Crystal, Space group, Case, Functional, Remark, Result, measured
Li2Ba2PSb, P-6m2, "(11-20) surface, 7.0 Å film", r2SCAN, -, electron affinity 2.13 eV, -
Hf3ZrC3N, Cm, "neutral C vacancy (site 3 of 6), 48-atom cell", HSE06, -, density of states within about 0.4 eV of the Fermi level 0.153 states/eV per atom, -
Mg2Ir3Zn6, C2/m, "(001) surface, 9.5 Å film", MS1, -, work function 3.93 eV, -
clinoenstatite-type MgGeO3, -, "Sn dopant on a Ge site, site fraction 1/8", r²SCAN+D3(BJ), doubtful: the cell isn't fully relaxed, substitution energy 1.18 eV, -
VMo3S6Se2, "P3m1, #156", -, rVV10, -, density of states within about 0.4 eV of the Fermi level 0.173 states/eV per atom; spin polarisation near the Fermi level -31.43 %; largest spin moment on one atom 0.762 μB, -
Ta2NbWS8, P-6m2, "neutral H interstitial, 36-atom cell, from the pure elements", mBEEF, doubtful: it includes the strain energy of another functional's geometry, defect formation energy -0.37 eV, -
Al2LaBaGe2, "P-3m1, #164", "neutral Al vacancy, 54-atom supercell, referenced to the pure elements", HSE06, doubtful: it includes the strain energy of another functional's geometry, defect formation energy 0.69 eV, -
Mg9LaSc2, C2/m, -, r²SCAN+D3(BJ), -, density of states within about 0.4 eV of the Fermi level 0.830 states/eV per atom, -
ScTe2, C2/m, "Ti substituting for Sc, 1 in 10", PBEsol, -, density of states within about 0.4 eV of the Fermi level 0.347 states/eV per atom, -
alpha-GeTe, -, "Rh dopant on a Ge site, site fraction 1/16", vdW-DF2, -, calculated gap between filled and empty levels 0.000 eV, -
InPt2Ca2, "C2/c, #15", "Ni dopant on a Pt site, 25% Ni-doped", r2SCAN, -, lattice constant a 9.986 Å; lattice constant b 5.685 Å; lattice constant c 8.065 Å; mean distance from the doped site to its 10 nearest neighbours 2.960 Å; change in volume per atom -1.933 %, -
Ni3PtFe3Mn, "Imm2, #44", -, PBEsol, -, lowest optical phonon at the zone centre (negative if imaginary) 118.0 cm⁻¹, -
Co2CsP2 (100), "I4/mmm, #139", d_slab = 7.3 Å, r2SCAN, -, surface energy 0.97 J/m², -
Ga2Zn2Pt2Sc (0001), "R-3m, #166", d_slab = 6.9 Å, PET-MAD-S 1.6 (machine-learned potential), -, surface energy 1.28 J/m², -
Al2Zn2Mg7 (100), "C2/m, #12", d_slab = 10.6 Å, HSE06, -, density of states within about 0.2 eV of the Fermi level 0.307 states/eV per atom, -
Rh6BaGe4, "P-6m2, #187", -, r²SCAN+SOC, -, density of states within about 0.4 eV of the Fermi level 0.403 states/eV per atom, -
CoZrSi (010), "Pnma, #62", d_slab = 5.7 Å, LDA, doubtful: it includes the strain energy of another functional's geometry, surface energy 2.72 J/m², -
TaRuNi4, F-43m, "neutral Ni vacancy, 24-atom cell, from the pure elements", PBEsol, -, defect formation energy 1.73 eV, -
Al4ZnNi2Ti, "C2/m, #12", -, r2SCAN, -, density of states within about 0.4 eV of the Fermi level 0.404 states/eV per atom, -
LiNaSiH6, "P312, #149", "neutral Na-on-Si antisite defect, 72-atom supercell, referenced to the pure elements", PBEsol, -, defect formation energy 6.00 eV, -
AuCsNH3, "C2/c, #15", "Ba dopant on a Cs site, site fraction 1/8", HSE06, -, calculated gap between filled and empty levels 0.000 eV, -
Ga5NAs4 (100), "Imm2, #44", d_slab = 3.8 Å, r2SCAN, -, surface energy 0.48 J/m², -
In7P2As4Sb, "P1, #1", "neutral As-on-P antisite defect (site 2 of 2), 42-atom supercell, referenced to the pure elements", HSE06, doubtful: it includes the strain energy of another functional's geometry, defect formation energy -0.14 eV, -
Zn4Au3Mg, "C2/m, #12", -, BEEF-vdW, doubtful: it includes the strain energy of another functional's geometry, energy of formation -0.21 eV per atom, -
PtCuF6, "R-3, #148", -, r2SCAN, -, lattice constant a 4.943 Å; lattice constant c 13.75 Å; density 6.379 g/cm³; mean distance to the nearest neighbour 1.957 Å; shortest distance between two atoms 1.952 Å, -
PbSnS2, P21/c, "sheet, 3 layers", HISS, -, calculated band gap 1.93 eV, bulk PbSnS2 (Pnma): optical gap = 1.05 eV
Ca3CoRhO6, R-3c, -, HSE06, -, density of states within about 0.4 eV of the Fermi level 0.015 states/eV per atom; largest spin moment on one atom 3.090 μB, "ordered moment = 3.7 μB (for Co, along c, ordered trigonal prismatic Co site, neutron diffraction)"
Al3Fe8, "R-3m, #166", -, PBEsol+SOC, -, net moment 1.45 μB per atom, -
WNb4C2N3, "P-6m2, #187", "neutral Nb-on-W antisite defect, supercell of 40 atoms", TM, -, density of states within about 0.4 eV of the Fermi level 0.340 states/eV per atom, -
ordered HfS1.5Se0.5, "Pm, #6", "isolated sheet, 4 monolayers", rVV10, -, cleavage energy 0.39 J/m², -
Sr2CN2F2 (11-20), "P-3m1, #164", d_slab = 8.0 Å, LDA, -, calculated smallest direct gap 2.825 eV, -
Cu5Ni2Pt, "Pbam, #55", "Ag dopant on a Pt site, site fraction 1/4", r2SCAN, -, substitution energy 1.00 eV, -